freestanding ZrO$_2$ membrane with (211) faces and 5 cation layers, derived from the antipolar orthorhombic Pbca polymorph, indices based on a 10.1 × 5.3 × 5.1 Å unit cell, +3% in-plane biaxial strain, no adsorbates by r2SCAN+rVV10 (remark: not checked against measurements; it may have no barrier to the lower form; only metastable) => surface stress f along the 7.54 Å cell axis (f > 0 for tension) -0.58 N/m, surface stress τ transverse to the 7.54 Å unit-cell edge (τ > 0 tensile) -3.09 N/m, magnitude of the shear component of the surface stress along the 7.54 Å axis 2.36 N/m